Calculated properties

r²SCAN+rVV10 predicts that neutral H at an interstitial site (H_i) in tetragonal Ti-Rh-Cu compound Ti2Rh9Cu (space group No. 123) (supercell size: 48 atoms, reference: pure elements) (remark: doubtful: it includes the strain energy of another functional's geometry) has a defect formation energy of -0.1 eV.